DFT results

[HSE06@PBE] Ge1 Hf1 O4(100) (space group I-4m2), 7.7 Å film: E_vac − E_VBM = 7.98 eV